Compound & System & Method & Shortest Rh(adsorbate)–Rh(surface) bond length [angstrom] & d_min(C–Rh), adsorbate C to surface Rh [angstrom] & d_min(O–Rh), adsorbate O to surface Rh [angstrom] & d_max(C-C) within the adsorbate [angstrom] & Maximum Rh–O bond distance in the adsorbate [angstrom] & Maximum C–O bond distance in the adsorbate [angstrom] \\
\hline
Rh(acac)(cod) adsorbed on Rh(111) precovered with 1.3 acac per nm² & 1.57 nm² cell, acac: acetylacetonate, cod: 1,5-cyclooctadiene & rev-vdW-DF2 & 3.01 & 2.16 & 2.10 & 1.54 & 2.11 & 1.40 \\